Calculated properties

formula; space group; functional; average nearest-neighbor distance for strontium atoms [Å]; average nearest-neighbor distance for lanthanum atoms [Å]
Al2Ge4LaSr2; C2/m; DFT-r2SCAN; 3.084; 3.247